Calculated properties

At the LAK on r²SCAN geometries level, a Zn atom (bonded to 4 O and 1 H; to 4 O without the defect; 1.81 Å from the defect) at two interstitial H from a split H2 (charge 0; as one H on metal and a hydroxyl; the metals nearest to either H are Zn at 1.7 Å, Zn at 1.8 Å, Zn at 2.2 Å, In at 2.6 Å and In at 2.8 Å) in non-crystalline In–Ga–Zn oxide with [In]:[Ga]:[Zn] = 2:1:3 (remark: such values missed their lab check; a learned potential made the glass) shows a zinc-67 quadrupolar coupling C_Q of 4.7 MHz.